Calculated properties

compound, symmetry, system, functional, remark, hole eff. mass (directional harmonic avg.) [m_0]
Al5 As2 P3, Cm, -, PBE+D3(BJ), -, 0.311
Ge1 S1 Sb2 Te3, -, "two-dimensional structure, in-plane uniaxial ε = -1.5%, ⊥ shortest lattice translation", GGA-PBE, "doubtful: the k-points may have missed a band edge, or a crossing of bands", 0.212